{"formula": "AuLaTe", "sg": "#62", "xc": "PBE", "density [g/cm³]": 8.71, "energy above competing phases [meV/atom]": 37, "cohesive energy [eV/atom]": 4.39}
{"formula": "Cl3Ti", "sg": "#193", "measured": "Cl3Ti (hexagonal): density 2.64 g/cm³ (298 K); Cl3Ti (phase not stated): cohesive energy 3.93 eV per atom (heats of formation)", "xc": "PBE", "density [g/cm³]": 2.04, "energy above competing phases [meV/atom]": -51, "cohesive energy [eV/atom]": 4.07}
{"formula": "Co3IrY2", "sg": "#166", "xc": "r2SCAN", "density [g/cm³]": 9.32, "energy above competing phases [meV/atom]": 42, "cohesive energy [eV/atom]": 5.29, "states at Fermi level [per eV per atom]": 0.45}
{"formula": "h-BLiMnO3", "xc": "r2SCAN", "density [g/cm³]": 3.33, "energy above competing phases [meV/atom]": -7, "cohesive energy [eV/atom]": 5.60}
{"formula": "TlNiCoS2", "sg": "I-4m2", "xc": "r2SCAN", "density [g/cm³]": 6.94, "energy above competing phases [meV/atom]": 40, "cohesive energy [eV/atom]": 3.88, "states at Fermi level [per eV per atom]": 0.39}
{"formula": "BaCo4O12Ra3", "sg": "#25", "xc": "r2SCAN+U", "density [g/cm³]": 7.46, "energy above competing phases [meV/atom]": 2}
{"formula": "F3OTa", "sg": "#82", "xc": "r2SCAN", "density [g/cm³]": 6.19, "energy above competing phases [meV/atom]": 49, "cohesive energy [eV/atom]": 6.06}
{"formula": "As2Na2OTi2", "sg": "#139", "xc": "r2SCAN", "density [g/cm³]": 4.06, "energy above competing phases [meV/atom]": -38, "cohesive energy [eV/atom]": 4.31}